* HgGeSe2, sheet: rev-vdW-DF2 (remark: doubtful) conduction band minimum below the vacuum level 5.47 eV